Simulation summary

- La3Mn2Sb3O14 (space group R-3m), Cu substituting for Mn (8-fold site), 1 in 4: PBEsol substitution energy 1.46 eV
- Ta₂CN (space group #164), P substituting for N (P_N), sublattice concentration 1/8: r2SCAN substitution energy 1.78 eV
- Rh₉WSc₂ (space group #123), Ta substituting for Sc (Ta_Sc), sublattice concentration 1/8: r2SCAN substitution energy -0.12 eV
- Ti3Ru2Cu (space group P4/mmm), Mn substituting for Cu, 1 in 4: r2SCAN substitution energy -0.22 eV
- Li2SrAg2P2 (space group R-3m), Sn substituting for P, 1 in 8: r2SCAN+SOC substitution energy 1.51 eV
- stannite CdCu₂GeSe₄, Rh substituting for Ge (Rh_Ge), sublattice concentration 1/4: HSE06 (remark: doubtful: it includes the strain energy of another functional's geometry) substitution energy 1.76 eV
- Pb₃Zr₅Te (space group #193), Hf substituting for Zr (Hf_Zr) (8-fold site), sublattice concentration 1/20: PET-MAD-S 1.6 (machine-learned potential) substitution energy 0.44 eV
- Pd₂Si (space group #157), Sn substituting for Si (Sn_Si) (site 2 of 2), sublattice concentration 1/9: AM05 (remark: doubtful: it includes the strain energy of another functional's geometry) substitution energy 0.66 eV
- Ni₂MgSi₂ (space group #139), In substituting for Si (In_Si), sublattice concentration 1/10: optB88-vdW (remark: doubtful: it includes the strain energy of another functional's geometry) substitution energy 1.37 eV
- SnGaAuZr (space group #47), Zn substituting for Ga (Zn_Ga), sublattice concentration 1/8: r2SCAN+D3(BJ) substitution energy -0.01 eV
- In₄NP₂As (space group #1), Fe substituting for In (Fe_In) (site 3 of 4), sublattice concentration 1/16: r2SCAN+rVV10 substitution energy 1.43 eV
- HgBa₂ (space group #139), Au substituting for Hg (Au_Hg), sublattice concentration 1/9: r2SCAN+D3(BJ)-ATM+SOC substitution energy -0.09 eV
- Ba2Al7Ge (space group P-4m2), Sn substituting for Al (site 3 of 5), 1 in 28: HSE06 substitution energy -0.11 eV
- B2 NiMn (space group Pm-3m), Pb substituting for Mn, 1 in 16: LDA (remark: doubtful: it includes the strain energy of another functional's geometry) substitution energy 0.39 eV
- Sn3SeTe2 (space group P-3m1), As substituting for Se, 1 in 4: MACE-MPA-0 (machine-learned potential) substitution energy 0.88 eV
- GeSb4Se7 (space group P-3m1), Br substituting for Se (site 3 of 4), 1 in 28: MACE-MPA-0 (machine-learned potential) (remark: doubtful: it includes the strain energy of another functional's geometry) substitution energy -0.41 eV
- Ga₃Ca₅ (space group #69), Ba substituting for Ca (Ba_Ca) (4-fold site), sublattice concentration 1/20: r2SCAN+SOC (remark: doubtful: it includes the strain energy of another functional's geometry) substitution energy 0.38 eV
- Al₃Ga₂In₃As₈ (space group #8), Se substituting for As (Se_As) (site 4 of 8), sublattice concentration 1/24: r2SCAN+SOC (remark: doubtful: it includes the strain energy of another functional's geometry) substitution energy 0.37 eV
- Al₂Ga₅ScN₈ (space group #8), Fe substituting for Ga (Fe_Ga) (site 5 of 5), sublattice concentration 1/10: mBEEF (remark: doubtful: it includes the strain energy of another functional's geometry) substitution energy 1.61 eV
- CoIrV₂Ge₂ (space group #6), W substituting for vanadium (W_V) (site 2 of 8), sublattice concentration 1/16: optB88-vdW (remark: doubtful: it includes the strain energy of another functional's geometry) substitution energy 1.22 eV
- PtSr₃ (space group #149), La substituting for Sr (La_Sr), sublattice concentration 1/18: OFR2 (remark: doubtful: it includes the strain energy of another functional's geometry) substitution energy 0.02 eV
- chalcopyrite ZnSiAs₂, In substituting for Si (In_Si), sublattice concentration 1/8: TM (remark: doubtful: it includes the strain energy of another functional's geometry) substitution energy 0.71 eV
- InAg₅ (space group #160), Mg substituting for In (Mg_In), sublattice concentration 1/4: HSE06 (remark: doubtful) substitution energy -0.57 eV
- NiCuYBaO₅ (space group #99), Fe substituting for Cu (Fe_Cu), sublattice concentration 1/4: r2SCAN substitution energy -3.84 eV